Computed values

According to rVV10, NbMo2Se2Te4 (space group P3m1) (ε_biax = -4.5% in the (0001) plane) has a DOS near E_F (about ±0.2 eV) of 0.470 states/eV per atom, a ΔE vs. the undeformed cell of 49.69 meV atom⁻¹ and an average in-plane stress (tensile positive) of -7.463 GPa.